| Compound | Symmetry | Method | Result |
|---|---|---|---|
| Ga$_{6}$Ca$_{5}$O$_{14}$ | Cm, no. 8 | HSE06 hybrid DFT | calculated minimum direct band gap 4.82 eV |
| LaBi8Fe7(BO3)16 | P-1 | r²SCAN+U | shear modulus G 59 GPa; Young's modulus of elasticity 153 GPa |